Simulation summary

- Be2Ac2O5(11-1) surface (C2/c): r²SCAN ionization potential (IP) 4.64 eV